Computed values

- LaBiAl2O6 (I-42m), (100) surface, 8.1 Å film: PBE average nearest-neighbor distance ⟨dNN⟩ 1.979 Å, distance between the top and bottom atomic planes of the slab 7.410 Å, smallest interatomic separation 1.831 Å